Crystal, Space group, Functional, Remark, Mean electron mass [electron masses]
ScTaN2O, Pmc21, DFT-r2SCAN, -, 0.76
SnGe3Se4, Pm, DFT (LDA), -, 0.31
Sr2ScO3H, I4mm, DFT (LDA), doubtful, 0.68
Cu2GaBS4, I-4, DFT-r2SCAN, doubtful, 0.39